r²SCAN gives MnCuZn<sub>6</sub> [P4/mmm, tetragonal] a density of states within about 0.2 eV of the Fermi level of 0.267 states/eV per atom, a spin polarisation near the Fermi level of -23.85 % and a largest spin moment on one atom of 3.658 μB.
LAK predicts that SnSi3 [Cmcm] (-3% biaxial strain in the (001) plane) has a density of states within about 0.2 eV of the Fermi level of 0.043 states/eV per atom.
r2SCAN+SOC predicts that Ti5V3 [P4/mmm] has a density of states within about 0.2 eV of the Fermi level of 1.951 states/eV per atom.
HISS gives CuAl<sub>7</sub> [P-1, triclinic] (constrained to the AgAl<sub>7</sub> lattice) a density of states within about 0.2 eV of the Fermi level of 0.336 states/eV per atom.
HSE06 gives Rh2LiSi2 [P4/mbm] (on the lattice of Rh2PdSi2) a density of states within about 0.2 eV of the Fermi level of 0.173 states/eV per atom.
HSE06 predicts that SrNiZnAl<sub>2</sub> [I4mm, tetragonal] (constrained to the SrPtZnAl<sub>2</sub> lattice) has a density of states within about 0.2 eV of the Fermi level of 0.479 states/eV per atom.
HSE06 predicts that Sr<sub>2</sub>CaAl<sub>3</sub> [P4/mmm, tetragonal] (constrained to the Sr<sub>2</sub>CaMg<sub>3</sub> lattice) has a density of states within about 0.2 eV of the Fermi level of 0.625 states/eV per atom.
WC gives HfVW [P3m1, trigonal] a density of states within about 0.2 eV of the Fermi level of 1.164 states/eV per atom and a mean Fermi velocity of 2.872 10⁵ m/s.
r2SCAN+SOC gives Hf<sub>2</sub>NbAu [P4/mmm, tetragonal] a density of states within about 0.2 eV of the Fermi level of 0.904 states/eV per atom and a mean Fermi velocity of 4.300 10⁵ m/s.
r2SCAN+SOC predicts that Nb3N [P-6m2] (on the lattice of Re3N) has a density of states within about 0.2 eV of the Fermi level of 0.716 states/eV per atom and a mean Fermi velocity of 3.953 10⁵ m/s.
vdW-DF-cx predicts that MgFe<sub>2</sub>SiP [I4mm, tetragonal] has a density of states within about 0.2 eV of the Fermi level of 0.751 states/eV per atom.
optB86b-vdW gives YAu<sub>2</sub>In<sub>2</sub> [I4/mmm, tetragonal] a density of states within about 0.2 eV of the Fermi level of 0.482 states/eV per atom.
OFR2 gives SrCuGe<sub>3</sub> [I4mm, tetragonal] a density of states within about 0.2 eV of the Fermi level of 0.224 states/eV per atom.
LDA predicts that WCu<sub>5</sub> [P-62m, hexagonal] (constrained to the WRu<sub>5</sub> lattice) has a density of states within about 0.2 eV of the Fermi level of 0.421 states/eV per atom.
TM predicts that TiNiPd2 [P4/mmm] (at 3 GPa) has a density of states within about 0.2 eV of the Fermi level of 0.476 states/eV per atom and a mean Fermi velocity of 2.168 10⁵ m/s.
vdW-DF-cx predicts that As<sub>5</sub>P<sub>3</sub> [P3m1, trigonal] (uniaxial strain ∥ [11-20]: +3%, transverse dimensions constant) (remark: doubtful: it relaxed to a cell whose proportions differ from the given one's by over 8%) has a density of states within about 0.2 eV of the Fermi level of 0.167 states/eV per atom, an energy relative to the unstrained cell of 6.890 meV/atom and a uniaxial stress, positive in tension of 3.148 GPa.
MS0 gives AuAgSn [P4/nmm, tetragonal] a density of states within about 0.2 eV of the Fermi level of 0.324 states/eV per atom.
r2SCAN+SOC predicts that CoNi2Ga [P4/mmm] has a density of states within about 0.2 eV of the Fermi level of 0.587 states/eV per atom, a largest spin moment on one atom of 1.778 μB and a largest orbital moment on one atom, in size of 0.077 μB.
r²SCAN predicts that GaAl<sub>2</sub>P<sub>3</sub> [Immm, orthorhombic] has a density of states within about 0.2 eV of the Fermi level of 0.392 states/eV per atom, a shear modulus (Hill average) of 42.54 GPa, a Young's modulus (Hill average) of 112.5 GPa, a Poisson's ratio (Hill average) of 0.322, a longitudinal speed of sound in a polycrystal of 6.638 km/s and a transverse speed of sound in a polycrystal of 3.404 km/s.
r2SCAN+D3(BJ) gives zincblende SnGe (P = 0.5 GPa) a density of states within about 0.2 eV of the Fermi level of 0.012 states/eV per atom.
HSE06 predicts that Mg<sub>3</sub>RhAg<sub>2</sub> [P4/mmm, tetragonal] has a density of states within about 0.2 eV of the Fermi level of 0.248 states/eV per atom.
PBEsol+U+SOC predicts that CaPd<sub>2</sub>Pt<sub>2</sub>Ag [Imm2, orthorhombic] has a density of states within about 0.2 eV of the Fermi level of 0.574 states/eV per atom.
HSE06 predicts that NiAs-type ScTe [P63/mmc] (+2% biaxial strain in the (11-20) plane, other dimensions held) has a density of states within about 0.2 eV of the Fermi level of 0.542 states/eV per atom, a mean Fermi velocity of 4.566 10⁵ m/s, an energy relative to the unstrained cell of 10.40 meV/atom and a mean in-plane stress, positive in tension of 3.110 GPa.
r²SCAN predicts that AgCuIn<sub>2</sub>Bi<sub>2</sub> [F222, orthorhombic] has a density of states within about 0.2 eV of the Fermi level of 0.372 states/eV per atom.
PBEsol gives Hf<sub>3</sub>CN<sub>2</sub> [I4/mmm, tetragonal] (constrained to the Ti<sub>3</sub>CN<sub>2</sub> lattice) a density of states within about 0.2 eV of the Fermi level of 0.199 states/eV per atom.
mBEEF gives Mo2TiTe6 [R-3] (on the lattice of Hf2TiTe6) a density of states within about 0.2 eV of the Fermi level of 0.462 states/eV per atom, a spin polarisation near the Fermi level of 71.32 % and a largest spin moment on one atom of 2.133 μB.
LDA gives TiRh<sub>5</sub> [Cmmm, orthorhombic] (P = 10 GPa) a density of states within about 0.2 eV of the Fermi level of 0.992 states/eV per atom.
BEEF-vdW predicts that TiAlC<sub>2</sub> [P4/mmm, tetragonal] (constrained to the HfAlC<sub>2</sub> lattice) has a density of states within about 0.2 eV of the Fermi level of 0.576 states/eV per atom and a mean Fermi velocity of 4.154 10⁵ m/s.
r²SCAN gives Zr<sub>2</sub>Hf<sub>2</sub>CoIrSi<sub>4</sub> [C222, orthorhombic] (constrained to the Zr<sub>2</sub>Ta<sub>2</sub>CoIrSi<sub>4</sub> lattice) a density of states within about 0.2 eV of the Fermi level of 0.497 states/eV per atom, a spin polarisation near the Fermi level of 1.96 % and a largest spin moment on one atom of 1.358 μB.
HSE06 predicts that VRhSb [F-43m, cubic] (P = 2.5 GPa) has a density of states within about 0.2 eV of the Fermi level of 0.510 states/eV per atom, a spin polarisation near the Fermi level of 23.53 % and a largest spin moment on one atom of 1.811 μB.
HSE06+D3(BJ) gives SnTiSe<sub>2</sub>Te<sub>2</sub> [P3m1, trigonal] a density of states within about 0.2 eV of the Fermi level of 0.178 states/eV per atom, a shear modulus (Hill average) of 20.52 GPa, a Young's modulus (Hill average) of 52.65 GPa, an elastic constant C11 of 93.97 GPa, an elastic constant C12 of 28.02 GPa and an elastic constant C13 of 21.17 GPa.
EV93 predicts that Mn<sub>5</sub>Al [P4/mmm, tetragonal] has a density of states within about 0.2 eV of the Fermi level of 1.520 states/eV per atom, a spin polarisation near the Fermi level of 53.87 % and a largest spin moment on one atom of 2.832 μB.